Computed values

With DD-r2SCANH, we obtain for Ba2CdS3 in P-3m1 a calculated Eg of 3.43 eV.

Calculations on zinc monosulfide in P3m1 (pressure: 2 GPa) with DFT-PBEsol yield a calculated Eg of 2.19 eV. As measured, ZnS (sphalerite, F-43m) at ambient pressure has a band gap of 3.67 eV.

With DFT-HSE06, we obtain for InVO4 in Cmcm (at 15 GPa) a calculated Eg of 3.59 eV.

Calculations on Li2SnTe3 in Imm2 with vdW-DF-C09 yield a calculated Eg of 0.34 eV.